crystal; space group; method; largest lasting moment of a d shell in the paramagnet [μB]; largest instantaneous moment of a d shell [μB]; mass enhancement of the quasiparticles
FeIr₄Rh; Amm2; PBEsol+DMFT; 1.700; 2.383; 1.951